Task: estimate the transition-state theory on PBEsol with r²SCAN+rVV10's prefactor result for a single Al adatom on Ir(111) under 3% of biaxial compression (remark: not checked against measurements).
Answer: hopping rate per path in the easiest direction at 25 °C 5.4e+09 s⁻¹, hopping rate per path in the easiest direction at 100 °C 2e+10 s⁻¹ and hopping rate per path in the easiest direction at 250 °C 9.3e+10 s⁻¹

Q: What does transition-state theory on PBEsol give for one adsorbed Cl atom on an Ru(10-10) substrate (remark: the same calculation in r2SCAN+rVV10 missed its lab check on barriers)?
A: The hopping rate per path in the easiest direction at 25 °C is 310000 s⁻¹, the hopping rate per path in the easiest direction at 100 °C is 7.7e+06 s⁻¹, the hopping rate per path in the easiest direction at 250 °C is 3e+08 s⁻¹ and the hopping rate per path in the easiest direction at 400 °C is 2.3e+09 s⁻¹.

Q: What does transition-state theory on RPBE with PBEsol's prefactor give for one adsorbed Na atom on an Mo(100) substrate (remark: the same calculation in r2SCAN+rVV10 missed its lab check on barriers; only a scale, as the barrier is under 3 kT)?
A: The hopping rate per path in the easiest direction at 250 °C is 1.6e+11 s⁻¹ and the hopping rate per path in the easiest direction at 400 °C is 2.8e+11 s⁻¹.

Task: estimate the transition-state theory on PBEsol with r²SCAN+rVV10's prefactor result for one adsorbed Bi atom on an Mg(0001) substrate (remark: the same calculation in r2SCAN+rVV10 missed its lab check on barriers; only a scale, as the barrier is under 3 kT).
Answer: hopping rate per path in the easiest direction at 250 °C 1.4e+11 s⁻¹ and hopping rate per path in the easiest direction at 400 °C 2.3e+11 s⁻¹

Q: What does transition-state theory on r²SCAN+rVV10 give for a single Bi adatom on uncoated MgO(100) (remark: this method missed its lab check on barriers; assumes that the spin changes freely along the path; the prefactor is assumed, and may be tenfold off)?
A: The hopping rate per path in the easiest direction at 25 °C is 2.9e+11 s⁻¹.

Q: What does transition-state theory on RPBE with r²SCAN+rVV10's prefactor give for one adsorbed Ag atom on an Rh(100) substrate (remark: the same calculation in r2SCAN+rVV10 missed its lab check on barriers)?
A: The hopping rate per path in the easiest direction at 25 °C is 1.8e+06 s⁻¹, the hopping rate per path in the easiest direction at 100 °C is 3.1e+07 s⁻¹, the hopping rate per path in the easiest direction at 250 °C is 7.7e+08 s⁻¹ and the hopping rate per path in the easiest direction at 400 °C is 4.6e+09 s⁻¹.

Q: What does transition-state theory on r²SCAN+rVV10 with RPBE's prefactor give for a single Pt adatom on Co(0001) under 1.5% of biaxial compression (remark: not checked against measurements; only a scale, as the barrier is under 3 kT)?
A: The hopping rate per path in the easiest direction at 25 °C is 7.9e+10 s⁻¹, the hopping rate per path in the easiest direction at 100 °C is 1.4e+11 s⁻¹, the hopping rate per path in the easiest direction at 250 °C is 2.9e+11 s⁻¹ and the hopping rate per path in the easiest direction at 400 °C is 4.2e+11 s⁻¹.

Task: estimate the transition-state theory on r²SCAN+rVV10 result for one adsorbed Mg atom on an Ta(100) substrate (remark: this method missed its lab check on barriers).
Answer: hopping rate per path in the easiest direction at 25 °C 19000 s⁻¹, hopping rate per path in the easiest direction at 100 °C 1e+06 s⁻¹, hopping rate per path in the easiest direction at 250 °C 9.1e+07 s⁻¹ and hopping rate per path in the easiest direction at 400 °C 1.1e+09 s⁻¹

Q: What does transition-state theory on RPBE with r²SCAN+rVV10's prefactor give for one adsorbed Nb atom on an Pt(111) substrate (remark: the same calculation in r2SCAN+rVV10 missed its lab check on barriers)?
A: The hopping rate per path in the easiest direction at 25 °C is 2.9e+08 s⁻¹, the hopping rate per path in the easiest direction at 100 °C is 2e+09 s⁻¹, the hopping rate per path in the easiest direction at 250 °C is 1.8e+10 s⁻¹ and the hopping rate per path in the easiest direction at 400 °C is 6e+10 s⁻¹.

Task: estimate the transition-state theory on PBEsol with r²SCAN+rVV10's prefactor result for one adsorbed Ag atom on an Os(0001) substrate (remark: the same calculation in r2SCAN+rVV10 missed its lab check on barriers; only a scale, as the barrier is under 3 kT).
Answer: hopping rate per path in the easiest direction at 100 °C 6.6e+10 s⁻¹, hopping rate per path in the easiest direction at 250 °C 1.5e+11 s⁻¹ and hopping rate per path in the easiest direction at 400 °C 2.4e+11 s⁻¹

Task: estimate the transition-state theory on PBEsol with r²SCAN+rVV10's prefactor result for a single Ag adatom on Cu(110) under 1.5% of biaxial tension (remark: not checked against measurements).
Answer: hopping rate per path in the easiest direction at 25 °C 2.3e+07 s⁻¹, hopping rate per path in the easiest direction at 100 °C 2.1e+08 s⁻¹, hopping rate per path in the easiest direction at 250 °C 2.8e+09 s⁻¹ and hopping rate per path in the easiest direction at 400 °C 1.1e+10 s⁻¹

Task: estimate the transition-state theory on RPBE with PBEsol's prefactor result for one adsorbed V atom on an Pd(111) substrate (remark: the same calculation in r2SCAN+rVV10 missed its lab check on barriers; functionals disagree on its spin; the slab's magnetism may be an artefact; only a scale, as the barrier is under 3 kT).
Answer: hopping rate per path in the easiest direction at 400 °C 4.1e+11 s⁻¹

Task: estimate the transition-state theory on RPBE with r²SCAN+rVV10's prefactor result for one adsorbed Mg atom on an Zn(0001) substrate (remark: the same calculation in r2SCAN+rVV10 missed its lab check on barriers; only a scale, as the barrier is under 3 kT).
Answer: hopping rate per path in the easiest direction at 25 °C 7.9e+11 s⁻¹, hopping rate per path in the easiest direction at 100 °C 8.4e+11 s⁻¹, hopping rate per path in the easiest direction at 250 °C 8.9e+11 s⁻¹ and hopping rate per path in the easiest direction at 400 °C 9.2e+11 s⁻¹

Task: estimate the transition-state theory on PBEsol with r²SCAN+rVV10's prefactor result for one adsorbed Sb atom on an Al(110) substrate (remark: the same calculation in r2SCAN+rVV10 missed its lab check on barriers).
Answer: hopping rate per path in the easiest direction at 25 °C 3.5 s⁻¹, hopping rate per path in the easiest direction at 100 °C 710 s⁻¹, hopping rate per path in the easiest direction at 250 °C 300000 s⁻¹ and hopping rate per path in the easiest direction at 400 °C 8.5e+06 s⁻¹

Task: estimate the transition-state theory on PBEsol with r²SCAN+rVV10's prefactor result for a single Fe adatom on 1L-MoTe2 (remark: the same calculation in r2SCAN+rVV10 missed its lab check on barriers; assumes that the spin changes freely along the path).
Answer: hopping rate per path in the easiest direction at 25 °C 2e-05 s⁻¹, hopping rate per path in the easiest direction at 100 °C 0.085 s⁻¹, hopping rate per path in the easiest direction at 250 °C 1200 s⁻¹ and hopping rate per path in the easiest direction at 400 °C 230000 s⁻¹

Q: What does transition-state theory on PBEsol with r²SCAN+rVV10's prefactor give for one adsorbed tin atom on a dimerized Si(100)-(2×1) surface whose dimer atoms each carry a single chlorine atom (remark: the same calculation in r2SCAN+rVV10 missed its lab check on barriers; the adatom is metastable, as it's lower once it enters or rearranges the surface)?
A: The hopping rate per path in the easiest direction at 25 °C is 6.6e-05 s⁻¹, the hopping rate per path in the easiest direction at 100 °C is 0.13 s⁻¹, the hopping rate per path in the easiest direction at 250 °C is 700 s⁻¹ and the hopping rate per path in the easiest direction at 400 °C is 84000 s⁻¹.

Q: What does transition-state theory on PBEsol with r²SCAN+rVV10's prefactor give for a single Ta adatom on monolayer 1T-HfS2 (remark: the same calculation in r2SCAN+rVV10 missed its lab check on barriers)?
A: The hopping rate per path in the easiest direction at 25 °C is 2.2e-05 s⁻¹, the hopping rate per path in the easiest direction at 100 °C is 0.064 s⁻¹, the hopping rate per path in the easiest direction at 250 °C is 580 s⁻¹ and the hopping rate per path in the easiest direction at 400 °C is 90000 s⁻¹.

Task: estimate the transition-state theory on r²SCAN+rVV10 with PBEsol's prefactor result for an isolated Co adatom on Ti(0001) under 1.5% biaxial tensile strain (remark: not checked against measurements; the adatom is metastable, as it's lower once it enters or rearranges the surface; functionals disagree on its spin; only a scale, as the barrier is under 3 kT).
Answer: hopping rate per path in the easiest direction at 250 °C 2e+11 s⁻¹ and hopping rate per path in the easiest direction at 400 °C 3.8e+11 s⁻¹

Task: estimate the transition-state theory on r²SCAN+rVV10 result for a single Ru adatom on monolayer h-BN under 3% of biaxial tension (remark: this method missed its lab check on barriers).
Answer: hopping rate per path in the easiest direction at 25 °C 240000 s⁻¹, hopping rate per path in the easiest direction at 100 °C 6.4e+06 s⁻¹, hopping rate per path in the easiest direction at 250 °C 2.7e+08 s⁻¹ and hopping rate per path in the easiest direction at 400 °C 2.2e+09 s⁻¹

Task: estimate the transition-state theory on r²SCAN+rVV10 result for an isolated W adatom on Au(111) under 3% biaxial tensile strain (remark: not checked against measurements; the adatom is metastable, as it's lower once it enters or rearranges the surface).
Answer: hopping rate per path in the easiest direction at 25 °C 4e+08 s⁻¹, hopping rate per path in the easiest direction at 100 °C 2.4e+09 s⁻¹, hopping rate per path in the easiest direction at 250 °C 1.9e+10 s⁻¹ and hopping rate per path in the easiest direction at 400 °C 5.9e+10 s⁻¹

Task: estimate the transition-state theory on HSE06//r²SCAN+rVV10 with r²SCAN+rVV10's prefactor result for a single Na atom adsorbed on monolayer 1T-ZrS2 (remark: the same calculation in r2SCAN+rVV10 missed its lab check on barriers; the program warned about an electronic state; may depend on the cell and k-mesh).
Answer: hopping rate per path in the easiest direction at 25 °C 1.6e+10 s⁻¹ and hopping rate per path in the easiest direction at 100 °C 4.5e+10 s⁻¹